Calculated properties

| formula | symmetry | system | method | remark | formation enthalpy [eV] |
|---|---|---|---|---|---|
| ThOHCl | R-3m | point defect V_O^{×}, supercell size: 32 atoms, reference: pure elements | optPBE-vdW | - | 6.39 |
| In5Ga2As7 | R3m | point defect V_Ga^{×} (site 2 of 2), supercell size: 42 atoms, reference: pure elements | LDA | doubtful: it includes the strain energy of another functional's geometry | 3.42 |
| In9Sn2Bi | P4/mmm | point defect In_Sn^{×}, supercell size: 24 atoms, reference: pure elements | r²SCAN+SOC | doubtful: it includes the strain energy of another functional's geometry | -0.28 |
| Rb2CdSnTe4 | I-42m | neutral F interstitial, 32-atom cell, from the pure elements | r²SCAN | doubtful | -1.89 |
| Ti2Rh9Zn | P4/mmm | point defect V_Zn^{×}, supercell size: 48 atoms, reference: pure elements | r²SCAN | - | 2.45 |
| ScGaO3 | R3 | point defect Sc_i^{×}, supercell size: 40 atoms, reference: pure elements | r²SCAN | doubtful | 1.14 |
| ordered Sn0.1Ge0.1Si0.8 | P1 | point defect Ge_Si^{×} (site 6 of 8), supercell size: 30 atoms, reference: pure elements | PBEsol | - | 0.03 |
| Ga6N5Sb | Pm | neutral Ga vacancy (site 4 of 6), 24-atom cell, from the pure elements | PBEsol | - | 3.86 |
| TaMnCo2 | Fm-3m | point defect V_Ta^{×}, supercell size: 32 atoms, reference: pure elements | r²SCAN | - | 4.34 |
| VCu5Al2 | Pmmm | point defect Vac_Al^{×} (site 2 of 2), supercell size: 32 atoms, reference: pure elements | PET-OMat-S (machine-learned potential) | - | 2.09 |
| Sr2NiGe2 | C2/m | point defect V_Sr^{×} (8-fold site), supercell size: 30 atoms, reference: pure elements | SOGGA11 | doubtful: it includes the strain energy of another functional's geometry | 2.23 |
| CuGe | P63/mmc | neutral Cu-on-Ge antisite, 32-atom cell, Ge-rich | r²SCAN | - | 0.25 |
| Ba4Bi2S | C2/m | point defect V_S^{×}, supercell size: 28 atoms, reference: pure elements | PBEsol | - | 4.32 |
| La3CdAlS7 | P63 | point defect Al_i^{×}, supercell size: 24 atoms, reference: pure elements | PBEsol | - | 2.20 |
| Sc3Hf2ZrN6 | C2/m | point defect V_N^{×} (site 2 of 2), supercell size: 36 atoms, reference: pure elements | HSE06 | doubtful: it includes the strain energy of another functional's geometry | 3.87 |
| YIrGe | Pnma | point defect V_Ir^{×}, supercell size: 24 atoms, reference: pure elements | BEEF-vdW | doubtful: it includes the strain energy of another functional's geometry | 2.03 |